Calculated properties

Compound & Symmetry & System & Functional & Remark & Result \\
\hline
monoclinic HfO$_{2}$ & #14 & H–Ti defect pair (H$_{\mathrm{i}}$–Ti$_{\mathrm{Hf}}$), net magnetization 0 μB (q = -1), 1 μB (q = -2), metastable geometry for q = -2 & r²SCAN & one charge is never the lowest (negative U); the pair isn't bound at some charges; from an extrapolated curve; such barriers missed their lab check, and real ones can be far lower & classical electron-capture energy barrier from the crossing of the configuration-coordinate curves, initial charge -1 0.02 eV; Marcus electron-capture barrier, q = -1 0.02 eV \\
otherwise bare GaN(10$\bar{1}$0) & - & reaction SiH2Cl2(g) + NH2* → NH(SiH2Cl)* + HCl(g) (exchange with a surface group; the two bonds swap partners) at a surface Ga atom, N-H at a neighbouring site, 1.32 nm² periodic surface cell & HSE06-D3(BJ)//r2SCAN+rVV10 & not checked against measurements; a barrierless path may exist; a lower path may exist & activation energy from an intermediate 1.62 eV; energy of the transition state above the separated reactants -0.78 eV; reverse activation energy from an intermediate 1.20 eV; overall energy barrier including desorption (largest rise from any state to a later one) 1.85 eV \\
parallel bilayer of MoSi2N4 with its upper layer shifted 1/6 of the cell's long diagonal from AbBcBbA AbBcBbA stacking & - & under a vertical pressure of 2 GPa, sites lettered from the bottom, anions in capitals, AbBcBbA BcCaCcB is at 1/3 & r2SCAN+rVV10 & not checked against measurements & energy (enthalpy) relative to AbBcBbA BcCaCcB stacking 59.20 meV per unit cell; interlayer gap Δz between the interfacial atomic planes 3.058 Å; out-of-plane potential difference (top minus bottom, in vacuum) 43.6 mV \\
amorphous indium gallium zinc oxide with an atomic ratio of In:Ga:Zn = 3:2:1 & - & O atom (bonded to 2 In and 2 Ga; to 1 In and 2 Ga without the defect; 2.56 Å from the defect) at an O vacancy holding one H (charge -1; as H on metal; the missing O was bonded to 1 In, 1 Ga and 1 Zn; nearest metals In at 1.9 Å, Ga at 2.0 Å, Zn at 2.4 Å, In at 2.5 Å and Ga at 3.0 Å) & HSE06 on r2SCAN geometries & such values missed their lab check; a learned potential made the glass; it may ionize in a larger cell; metals trap two of the electrons, and in HSE06 such forms are almost never as stable as charge +1; includes a lasting rearrangement of the glass & C_Q (e²qQ/h) of ¹⁷O 1.65 MHz \\
c-In$_{2}$O$_{3}$ & - & vanadium atom occupying an In lattice site, charge 0, spin 1, on the In site with 6 O at a mean 2.19 Å, about C2 symmetry, nucleus: In with 6 O at 2.16 to 2.21 Å, 3.34 Å from the atom with the most spin, mean of 2 alike & PBEsol on HSE06 geometries & - & ¹¹⁵In nuclear quadrupole coupling constant 161 MHz; site spin magnetisation (Voronoi-cell integration) 0.011 electrons \\
wurtzite AlN & P63mc & C on N's site next to Mg on Al's site, charge 0, spin 1, about Cs symmetry & HSE & such values missed their lab check; the ground state is unsure; not corrected for spin contamination; values under 150 MHz may be the supercell's & electron spin dipole-dipole part of the fine-structure parameter D 16978 MHz; magnitude of the transverse zero-field splitting from dipolar spin-spin coupling alone 111 MHz \\
ZrSiO$_{4}$ with an amorphous structure & - & one Kr atom, at one cell's bottleneck, in a ring of 2 Zr, 4 Si and 6 O atoms, centred 1.66 Å from the nearest atom of the undisturbed glass, closest contact Kr to O 2.57 Å & transition-state theory on r2SCAN+rVV10 & not checked against measurements; a learned potential made the glass; bonds of the glass change; uncertain by an order of magnitude or more; a real film may be far more permeable & log_10 of the 25 °C dilute-gas permeability through that cell, expressed in mol s⁻¹ m⁻¹ Pa⁻¹ -87.0; log_10 of the 200 °C dilute-gas permeability through that cell, expressed in mol s⁻¹ m⁻¹ Pa⁻¹ -60.1; log_10 of the 400 °C dilute-gas permeability through that cell, expressed in mol s⁻¹ m⁻¹ Pa⁻¹ -46.5; log_10 of the 900 °C dilute-gas permeability through that cell, expressed in mol s⁻¹ m⁻¹ Pa⁻¹ -32.7 \\
amorphous In-Ga-Zn oxide (In:Ga:Zn = 5:1:6) & - & O atom (bonded to 4 In at 2.16 to 2.26 Å), defect-free, quenched sample 6 & r²SCAN & such values missed their lab check; a learned potential made the glass & C_Q (e²qQ/h) of ¹⁷O 1.80 MHz; asymmetry η$_{Q}$ of the quadrupole coupling tensor 0.89 \\
4H-SiC & P63mc & P on C's site next to a vacancy of C, 4H polytype, charge +1, Cs symmetry, atom: the defect's P, with 4 Si as neighbours & r²SCAN & - & ω$_{E}$ (stiffest axis, all other atoms clamped) 467 cm⁻¹; middle principal Einstein frequency of the atom with the rest of the lattice held fixed 449 cm⁻¹; Einstein wavenumber along the softest principal axis (all other atoms fixed) 427 cm⁻¹ \\
(100) surface of aluminum, initially bare, with 3.1 chlorine atoms added per square nanometer & - & recoil ejection of AlCl from the surface, kick along the outward normal to the group fragment of 1 Al and 1 Cl as a whole, which has 1 Al-Al and 2 Al-Cl bonds to the surface and whose Al lies 1.87 Å below the highest atom, 1.27 nm² cell at 0 K, one trajectory after a recoil of 5.009 eV & r2SCAN molecular dynamics & - & rise of the fragment of 1 Al and 1 Cl (at 14.4 fs) 0.55 Å; rise of the fragment of 1 Al and 1 Cl (at 28.84 fs) 1.04 Å; rise of the fragment of 1 Al and 1 Cl (at 48.31 fs) 1.57 Å; rise of the fragment of 1 Al and 1 Cl (at 69.93 fs) 2.00 Å; rise of the fragment of 1 Al and 1 Cl (at 108.89 fs) 2.52 Å; rise of the fragment of 1 Al and 1 Cl (at 175.11 fs) 3.02 Å \\
Ge(100) (2×1) surface with two H per dimer, one on each dimer atom & - & reaction Ge-H* + ZrCp(NMe2)3 → Ge-NMe2* + ZrH(C5H5)(NMe2)2 (ligand's swap with surface hydrogen), 1.28 nm² supercell & HSE06-D3(BJ)//r2SCAN+rVV10 & not checked against measurements & pre-reaction adsorption energy, negative when bound -0.83 eV; ΔE$_{rxn}$ from the separated reactants to the separated products 0.66 eV; reaction energy ΔE, separated reactants → adsorbed products (before desorption) 0.03 eV; desorption energy of the gas-phase product 0.64 eV \\
Al/H co-substituted tetragonal ZrO$_{2}$ of space group P42/nmc, with Al on 6.25% of cation sites and H on 3.12% of anion sites & - & stress-free, Zr$_{30}$Al$_{2}$O$_{62}$H$_{2}$ SQS supercell, one configuration & r2SCAN+rVV10 & not checked against measurements & minimum pseudocubic lattice parameter 5.060 Å; intermediate pseudocubic lattice constant 5.060 Å; max(a$_{pc}$, b$_{pc}$, c$_{pc}$) 5.201 Å \\
initially bare Si0.5Ge0.5(100), with buckled dimers (p(2×2)), after adsorbing 8.2 Cl per nm² & - & removal of one surface atom as SiCl4(g), 1.23 nm² cell & r2SCAN+rVV10 & not checked against measurements; a rebuilt layer, which a real surface needn't reach; an upper bound; one random arrangement of the alloy & removal energy at the easiest site found, with any ligands taken from the surface 2.46 eV \\
Si$_{3}$H$_{8}$/CoSi(100) (Co/Si termination, Cp precoverage 1.9 nm⁻²) & - & supercell area of 1.56 nm² & optB88-vdW//rev-vdW-DF2 & the same calculation in rev-vdW-DF2 missed its lab check on clean surfaces; an adsorbate has partly split; an adsorbed state may be short-lived; it may split as it lands; the clean surface's cell may differ in width & change in adsorbate binding energy from the clean surface (positive = weakened, negative = strengthened) 0.34 eV \\
SiH$_{2}$Cl$_{2}$* → SiHCl$_{2}$* + H* over RuSi(110) in the CsCl structure type, Ru/Si-terminated, carrying 3.1 PF$_{3}$/nm² & - & supercell area of 0.97 nm² & r2SCAN+rVV10//rev-vdW-DF2 & the same calculation in rev-vdW-DF2 missed its lab check on clean surfaces' barriers & reverse barrier height, E$_{b}$,rev, from products at infinite separation on the surface 0.44 eV; TS energy vs. gas-phase reactant -1.18 eV; ΔE$_{a}$,app (covered − clean), with gas-phase reference states 0.33 eV \\
Al(CH3CH(CH2)CH3)2I adsorbed on Al/Cu-terminated θ-CuAl2(101) & - & - & rev-vdW-DF2 & some starts fell apart, so it may be short-lived & ZPE change on adsorption 0 eV; net adsorbate charge (Bader partitioning of the electron density) -0.15 e; adsorption-induced work function change at a coverage of one adsorbate per 1.88 nm² -0.13 eV; highest unscaled harmonic adsorbate frequency ω$_{max}$ 2998 cm⁻¹ \\